Computed values

[rev-vdW-DF2] WCp2 adsorbed on W(110): minimum W(ads)-W(surf) bond distance = 2.59 Å, d_min(C–W), adsorbate C to surface W = 2.17 Å, r_max(W–C), adsorbate-internal bonds = 2.40 Å, longest C–C bond in the adsorbed species = 1.53 Å